Calculated properties

With r2SCAN+rVV10, we obtain for monoclinic TaLaSrO5 (C2/m, #12) an enthalpy of formation of -3.5 eV atom⁻¹.
With r2SCAN+U, we obtain for rhombohedral CrCsO2 (R-3m, #166) an enthalpy of formation of -1.8 eV atom⁻¹.
With r²SCAN, we obtain for tetragonal Gd5Ba2H12 (I4/mmm, #139) an enthalpy of formation of -0.7 eV atom⁻¹.
When Rb2S (Fm-3m) is measured, the formation enthalpy is -83.2 kcal/mol (298 K). With r²SCAN, we obtain for Ni2In-type Rb2S (P63/mmc, #194) an enthalpy of formation of -1.2 eV atom⁻¹.
Calculations on hexagonal VLa3As5 (P63/mcm, #193) with GGA-PBE yield an enthalpy of formation of -1.1 eV atom⁻¹.
Calculations on tetragonal KBr·2H2O (I-42d, #122) with r²SCAN yield an enthalpy of formation of -1.2 eV atom⁻¹.
With r2SCAN+rVV10, we obtain for rhombohedral ZrMg2Br6 (R3m, #160) an enthalpy of formation of -1.6 eV atom⁻¹.
With GGA-PBE, we obtain for NbCoAs (Pnma) an enthalpy of formation of -0.5 eV atom⁻¹.